β-W (110) on a TiAl (101) substrate
functional: r2SCAN+rVV10
work of separation (WoS): 4.48 J/m²
minimum atom–atom distance between film and substrate: 2.61 Å
work function of W minus that of TiAl: 0.366 eV

Imma BaAg2(011) on F-43m InP(110)
functional: r2SCAN+rVV10
remark: this method failed a lab check: work of separation
work of separation (WoS): 1.12 J/m²

interface between Sc and SiGe (001)
functional: r2SCAN with HSE06 band edges
electron barrier height: 0.252 eV
hole barrier height: 0.782 eV

RhTe2/antimonene monolayer junction
functional: r2SCAN+rVV10 with HSE06 band edges
remark: this method failed a lab check: a barrier's change between two contacts, against spectra
electron barrier height: 0.897 eV
hole barrier height: 0.572 eV

Ba2In2O5 (100) on InAs (100)
functional: r2SCAN+rVV10 with HSE06 band edges
valence band offset of Ba2In2O5 with respect to InAs: -0.606 eV
conduction band offset of Ba2In2O5 with respect to InAs: 1.28 eV

SrO2 (001) on Cu2ZnSnS4 (001)
functional: r2SCAN+rVV10 with HSE06 band edges
valence band offset of SrO2 with respect to Cu2ZnSnS4: -1.21 eV
conduction band offset of SrO2 with respect to Cu2ZnSnS4: 2.17 eV

D03 Fe3Ge, (111) slab
functional: r2SCAN
γ_surf: 1.91 J/m²

interface between TiAl and CdS (0001)
functional: r2SCAN
specific interfacial energy: -0.423 J/m²

Ti5Te4 [I4/m]
functional: r2SCAN+rVV10
total magnetic moment per atom: 0.00 μB/atom

Fe5Co3 [Im-3m]
functional: r2SCAN
volume per atom: 11.4 A^3/atom

Ti3SiC2 (0001) on a 6H SiC (0001)B substrate
functional: r2SCAN+rVV10
remark: this method failed a lab check: work of separation
work of separation (WoS): 6.17 J/m²

ZrS3 on ZrNCl
functional: r2SCAN+rVV10 with HSE06 band edges
conduction band offset of ZrS3 with respect to ZrNCl: -0.0912 eV

I-42d CdSiAs2(110) on P63mc CdS(10-10)
functional: r2SCAN+rVV10 with HSE06 band edges
valence band offset of CdSiAs2 with respect to CdS: 1.16 eV
conduction band offset of CdSiAs2 with respect to CdS: 0.419 eV

β-Al0.25In0.25Ga1.5O3/β-Al0.5Ga1.5O3 on β-Al0.25Ga1.75O3(−201)
functional: a dielectric-dependent hybrid + spin-orbit coupling
conduction band offset of β-Al0.5Ga1.5O3 with respect to β-Al0.25In0.25Ga1.5O3: 0.278 eV
theoretical E_g(β-Al0.25In0.25Ga1.5O3): 5.08 eV
theoretical E_g(β-Al0.5Ga1.5O3): 5.49 eV

Co2FeGa (111) on a BaMg2As2 (0001) substrate
functional: r2SCAN+rVV10
remark: this method failed a lab check: work of separation
work of separation (WoS): 2.23 J/m²

4H SiC (11-20) on monoclinic HfZrO4 (001) [ferroelectric hafnia (100)]
functional: r2SCAN+rVV10 with HSE06 band edges
valence band offset of SiC with respect to HfZrO4: 2.92 eV
conduction band offset of SiC with respect to HfZrO4: 0.340 eV

WSSe on PtSe2
functional: r2SCAN+rVV10 with HSE06 band edges
conduction band offset of WSSe with respect to PtSe2: 0.725 eV

NiPt/a-SiO2 gate stack
functional: r2SCAN with HSE06 band edges
remark: a learned potential made the glass; doubtful
hole barrier height: 4.49 eV

Ta (110) coating on NaF (110)
functional: r2SCAN+rVV10
remark: this method failed a lab check: a work of adhesion's change between two substrates
interfacial cleavage energy: 1.04 J/m²
work of adhesion (capped at twice the metal surface energy): 1.04 J/m²
Young contact angle θ_Y: 129 degrees

Pnma Sb2S3(100) on Amm2 BaTiO3(010)
functional: r2SCAN+rVV10
work of separation (WoS): 0.610 J/m²
minimum atom–atom distance between film and substrate: 2.38 Å
interface dipole: 0.483 eV

Hf5Te4 (110)/InSe (0001) (P-6m2)
functional: r2SCAN+rVV10 with HSE06 band edges
remark: this method failed a lab check: a barrier's change between two metals on one substrate
electron barrier height: -0.300 eV
hole barrier height: 1.40 eV

YB6 (110)/InGaAs2 (001) [zincblende (100)], coincidence cell 4
functional: r2SCAN+rVV10 with HSE06 band edges
remark: this method failed a lab check: a barrier's change between two metals on one substrate
electron barrier height: 0.108 eV
hole barrier height: 0.451 eV

Cu3TaTe4 (110) on CuGaS2 (101)
functional: r2SCAN+rVV10 with HSE06 band edges
valence band offset of Cu3TaTe4 with respect to CuGaS2: 0.223 eV
conduction band offset of Cu3TaTe4 with respect to CuGaS2: -0.328 eV

In6S7 (001) on a LiC (112) substrate
functional: r2SCAN+rVV10
work of separation (WoS): 0.416 J/m²
minimum atom–atom distance between film and substrate: 1.68 Å
interface dipole: 1.25 eV

P63/mmc InSe(0001) on Fm-3m Rb2PtCl6(111)
functional: r2SCAN+rVV10
work of separation (WoS): 0.223 J/m²
minimum atom–atom distance between film and substrate: 3.45 Å
interface dipole: 0.215 eV

cubic ZnS (110) on La2Zr2O7 (110)
functional: r2SCAN+rVV10 with HSE06 band edges
valence band offset of ZnS with respect to La2Zr2O7: 1.49 eV
conduction band offset of ZnS with respect to La2Zr2O7: -0.649 eV

HfSi (001) on a Pd2Si (10-10) substrate
functional: r2SCAN+rVV10
work of separation (WoS): 3.21 J/m²
minimum atom–atom distance between film and substrate: 2.31 Å
work function of HfSi minus that of Pd2Si: -0.851 eV

Os(0001) on CaF2(111) (fluorite structure)
functional: r2SCAN+rVV10
interface distance d_int: 2.24 Å

CdRh on amorphous SiO2
functional: r2SCAN
remark: a learned potential made the glass
metal gate effective work function: 3.88 eV
vacuum work function of the separated metal slab: 3.84 eV
W_sep (unrelaxed): 0.320 J/m²

ScAlN2 (100) [wurtzite (11-20)] on a monoclinic HfZrO4 (102) [ferroelectric hafnia (210)] substrate, coincidence cell 3
functional: r2SCAN+rVV10
work of separation (WoS): 2.08 J/m²
minimum atom–atom distance between film and substrate: 1.82 Å
interface dipole: 0.556 eV

Ag3Pt/a-ZrO2 gate stack
functional: r2SCAN
remark: a learned potential made the glass; this method failed a lab check: effective work function on HfO₂
metal gate effective work function: 4.27 eV

PtTe (0001) on a NdNbO4 (110) substrate, coincidence cell 2
functional: r2SCAN+rVV10
remark: this method failed a lab check: work of separation
work of separation (WoS): 0.471 J/m²